amorphous InGaZnO4 (cooled at 3 K/ps), O atom (bonded to 3 In and 1 Ga; 2.95 Å from the defect) at an O vacancy (charge 0; the missing O was bonded to 3 Ga; nearest metals Ga at 1.7 Å, Ga at 1.9 Å, Ga at 2.4 Å, Ga at 2.8 Å and Zn at 3.3 Å)
functional: HSE06 on r²SCAN geometries
remark: such values missed their lab check; a learned potential made the glass
¹⁷O quadrupolar coupling constant C_Q: -2.20 MHz